r²SCAN+D3(BJ) predicts that ordered AgI$_{0.5}$Cl$_{0.5}$ in P4/mmm (remark: doubtful: the cell and its end members may not have kept one structure) has an energy of mixing from AgCl and AgI in the Fm-3m structure of 26.31 meV/atom.

vdW-DF-cx gives ordered AgI$_{0.75}$Cl$_{0.25}$ in Pm$\bar{3}$m (remark: doubtful: it includes the strain energy of another functional's geometry) an energy of mixing from AgCl and AgI in the Fm-3m structure of 16.72 meV/atom.

GFN1-xTB (tight binding) predicts that ordered AgI$_{0.25}$Cl$_{0.75}$ in Pm$\bar{3}$m (remark: doubtful: the cell and its end members may not have kept one structure) has an energy of mixing from AgCl and AgI in the Fm-3m structure of -8.587 meV/atom.